{"compound": "HfZr₂NbN₄(11-20) slab", "space_group": "#166", "system": "4.8-Å-thick slab", "method": "optB88-vdW", "density of states N(E) averaged over approximately EF ± 0.2 eV [states/eV per atom]": 0.664}
{"compound": "GeS₂", "space_group": "#7", "system": "B-for-Ge substitution (B_Ge) (site 5 of 6), substituted fraction x = 1/12", "lab value": "undoped GeS2 (phase not stated): band gap 3.4 eV", "method": "DD-r2SCANH", "calculated width of the largest electronic gap close to EF [eV]": 2.640, "calculated gap between the highest occupied and lowest unoccupied levels [eV]": 1.087, "total magnetization of the cell [Bohr magnetons]": 1, "largest single-site spin moment (m_max) [Bohr magnetons]": 0.212}
{"compound": "Ca₃HfZr₂N₆(100) slab", "space_group": "#12", "system": "7.0-Å-thick slab", "method": "vdW-DF3-opt2", "calculated electronic band gap [eV]": 0.75}
{"compound": "BaIrPtGa₂(100) slab", "space_group": "#129", "system": "6.6-Å-thick slab", "method": "HSE06", "work function φ [eV]": 3.52}
{"compound": "GaAl₂Sb₃(010) slab", "space_group": "#9", "system": "19.5-Å-thick slab", "method": "r2SCAN+D4", "ionization potential (IP) [eV]": 4.94}
{"compound": "VCo₄Ga₃", "system": "(100)-oriented slab, ~8 Å thick ({110} of the parent cubic lattice)", "method": "r2SCAN", "remark": "doubtful", "magnetic moment [Bohr magnetons per atom]": 0.25}
{"compound": "LaRuSn", "space_group": "C2/m", "system": "(001) surface, 19.9 Å film", "method": "HSE06", "remark": "doubtful: it includes the strain energy of another functional's geometry", "surface energy γ [J/m²]": 0.80}
{"compound": "Mg₃Pb₄Se₇(100) slab", "space_group": "#12", "system": "8.3-Å-thick slab", "method": "vdW-DF2", "remark": "doubtful: it includes the strain energy of another functional's geometry", "surface energy γ [J/m²]": 0.35}
{"compound": "Bi₄Te₄SO", "space_group": "#10", "method": "B3LYP", "calculated electronic band gap [eV]": 0.98}
{"compound": "ordered In₀.₈₇₅Al₀.₁₂₅As", "space_group": "#119", "system": "Zn-for-In substitution (Zn_In) (site 2 of 2), substituted fraction x = 1/14", "method": "r2SCAN", "lattice constant a [Å]": 8.512, "c-axis lattice parameter [Å]": 12.05, "average bond length at the dopant site (4 nearest neighbors) [Å]": 2.457, "lattice volume change on a per-atom basis [%]": -1.569}
{"compound": "TaNbMoCr(110) slab", "space_group": "#216", "system": "4.4-Å-thick slab", "method": "PBEsol", "surface energy γ [J/m²]": 2.88}
{"compound": "CoCuCrS₄", "space_group": "#16", "method": "optPBE-vdW", "E_f [eV atom⁻¹]": -0.54}
{"compound": "Au₅In₂Sb₂(11-20) slab", "space_group": "#164", "system": "6.1-Å-thick slab", "method": "PBEsol", "remark": "doubtful: the cell's symmetry or starting geometry may have kept it from a lower structure", "surface energy γ [J/m²]": 0.74}
{"compound": "Y₂ZnGa₃", "space_group": "#156", "method": "PET-MAD-S 1.6 (machine-learned potential)", "E_f [eV atom⁻¹]": -0.73}
{"compound": "NbW(010) slab", "space_group": "#65", "system": "4.5-Å-thick slab", "method": "r2SCAN+rVV10", "surface energy γ [J/m²]": 3.03}
{"compound": "AgNCO", "space_group": "#148", "system": "S-for-O substitution (S_O), substituted fraction x = 1/6", "method": "DD-r2SCANH", "calculated width of the largest electronic gap close to EF [eV]": 4.639, "calculated gap between the highest occupied and lowest unoccupied levels [eV]": 4.639}
{"compound": "Nb₂MoZn", "space_group": "#123", "method": "PET-OMat-S (machine-learned potential)", "stiffness matrix element C44 [GPa]": 49.98, "VRH Poisson's ratio": 0.339, "isotropic aggregate VP [km/s]": 5.292, "S-wave velocity of the polycrystalline material [km/s]": 2.610, "elastic Debye temperature θD [K]": 341.2}
{"compound": "NbVMo₃(001) slab", "space_group": "#63", "system": "8.8-Å-thick slab", "method": "r2SCAN", "average nearest-neighbor distance [Å]": 2.615, "distance between the top and bottom atomic planes of the slab [Å]": 6.793, "smallest interatomic separation [Å]": 2.530}
{"compound": "SnGeS3", "space_group": "P21/c", "method": "rVV10", "electron band mass [m₀]": 0.76}
{"compound": "SrSc2FeO6", "space_group": "R-3", "method": "HSE12s", "density of states N(E) averaged over approximately EF ± 0.4 eV [states/eV per atom]": 0.271, "spin polarisation in the vicinity of the Fermi level [%]": 99.99, "largest single-site spin moment (m_max) [Bohr magnetons]": 3.983}
{"compound": "VMo", "space_group": "Pm-3m", "system": "(110) surface, 6.4 Å film", "method": "HSE06", "work function φ [eV]": 4.82}
{"compound": "V₂AlC", "system": "(11-20)-oriented slab, roughly 7 angstroms thick, using the ordered phase's crystallographic axes", "method": "r2SCAN", "work function φ [eV]": 3.70}
{"compound": "Y5CN4", "space_group": "R-3m", "method": "PBEsol", "density of states N(E) averaged over approximately EF ± 0.4 eV [states/eV per atom]": 0.261}
{"compound": "Fe₂CoNi₂", "space_group": "#166", "method": "r2SCAN", "lattice constant a [Å]": 2.509, "c-axis lattice parameter [Å]": 30.64, "density ρ [g/cc]": 8.586, "average nearest-neighbor distance [Å]": 2.485, "smallest interatomic separation [Å]": 2.478}